optPBE-vdW run on In4P3As in Pmm2, S substituting for As, 1 in 4 finished: theoretical widest gap near the Fermi level = 0.223 eV, theoretical gap between filled and empty levels = 0.000 eV
HSEsol run on BaPd₂Sb₂, (100) thin film, thickness ≈ 7 Å, Pt substituted for the outermost Pd finished: density of states within about 0.2 eV of the Fermi level = 0.416 states/eV per atom
DFT-PBEsol run on orthorhombic Cu₂ZnSiS₂Te₂ in No. 42 finished: volume = 21.6 Å³ per atom
DFT-r2SCAN run on ScNi4As2 in P42/mnm, Y substituting for Sc, 1 in 4 finished: lattice constant a = 7.089 Å, lattice constant c = 3.714 Å, mean distance from the doped site to its 18 nearest neighbours = 3.058 Å, change in volume per atom = 1.338 %
DFT-PBEsol run on rhombohedral Y₃Sc₂In₂N₇ in No. 160, neutral indium-on-scandium antisite defect (site 1 of 2), 42-atom simulation cell, with respect to the elemental phases finished: defect formation energy = 4.33 eV
MACE-MPA-0 (machine-learned potential) run on monoclinic Mn₃Fe₉CoNi₂ in No. 8 finished: volume = 11.1 Å³ per atom
optB88-vdW run on tetragonal TiTaWAl(110) surface in No. 99, 6.9 Å thick layer finished: density of states within about 0.2 eV of the Fermi level = 1.024 states/eV per atom
DFT-HSE06 run on trigonal IrCo₄Pt(112̄0) surface in No. 164, 7.8 Å thick layer (remark: doubtful: it includes the strain energy of another functional's geometry) finished: surface energy = 2.03 J/m²